DFT results

Crystal & Space group & Case & measured & Functional & Remark & Result \\
\hline
monoclinic Ag1 K1 S3 Zr1 & P2₁/m, No. 11 & - & - & DD-r²SCANH with spin-orbit coupling & - & offset of the lowest direct gap above the band gap computed with DD-r²SCANH 0.10 eV \\
monoclinic Ba9 Ca17 Cr1 O27 & Cm, No. 8 & - & - & r²SCAN0 & - & V/N 15.7 Å^3/atom \\
rhombohedral As1 Te5 Zr4 & R3̄m, No. 166 & - & - & r²SCAN & - & shear modulus G 18 GPa; E 45 GPa \\
rhombohedral Eu1 La1 N2 & R3̄m, No. 166 & neutral N monovacancy, N-rich chemical potentials & - & r²SCAN+rVV10 & - & formation enthalpy 0.66 eV \\
ScCoSi & Pnma & (201) surface & - & r²SCAN & on (201), N next to Sc, H to Co and Sc & r2SCAN final-state (FS) energy of NH₃ split into neighbouring adsorbates -2.73 eV \\
orthorhombic Nb1 Re3 Ta4 & Pmmm, No. 47 & - & - & revTPSS & - & enthalpy of formation -0.34 eV atom⁻¹ \\
trigonal Mg5 Nb4 O15 & P3̄c1, No. 165 & - & - & r²SCAN & - & enthalpy of formation -2.79 eV atom⁻¹ \\
tetragonal Ga1 V1 & P4/mmm, No. 123 & - & - & r²SCAN & - & density 6.98 g/cm^3; formation energy with respect to competing phases -9 meV atom⁻¹; energy of cohesion 4.06 eV atom⁻¹; Fermi-level density of states 0.50 per eV per atom \\
Tl3BO3 & P63/m & neutral O vacancy, O-rich & - & r²SCAN+rVV10 & - & formation enthalpy 5.00 eV \\
rhombohedral Ca1 Mn1 O6 Ti2 & R3, No. 146 & - & - & r²SCAN+U & - & V/N 11.5 Å^3/atom \\
monoclinic C7 Sc5 W2 & C2/m, No. 12 & - & - & r²SCAN+rVV10 & - & K0 201 GPa \\
triclinic Ba17 Cr12 Ga1 S36 & P1, No. 1 & - & - & HSE06 & the magnetic order is undecided & largest site-resolved magnetic moment 2.94 μ_B; magnetisation μ0M 0.04 T; magnetic energy difference ΔE = E_other − EFM (lowest-energy other order) -20 meV per magnetic atom \\
anglesite (PbSO4) & Pnma & - & formation enthalpy -919.94 kJ/mol (anglesite, 298 K) & r²SCAN & - & enthalpy of formation -1.59 eV atom⁻¹ \\
monoclinic Ge1 Te6 V1 & C2, No. 5 & - & - & r²SCAN & - & largest site-resolved magnetic moment 1.51 μ_B; magnetisation μ0M 0.00 T; Fermi-level spin polarization magnitude 0.00 %; magnetic energy difference ΔE = E_other − EFM (lowest-energy other order) -10 meV per magnetic atom \\
Na2MnSe2 & Ibam & (010) surface & - & r²SCAN & - & E_vac − E_VBM 4.58 eV \\
hexagonal N3 Sc4 Zn1 & P6₃/mmc, No. 194 & (0001) face & - & r²SCAN & on the Sc side of (0001) & ΔE‡_diss from H₂(g) (r²SCAN) 0 eV \\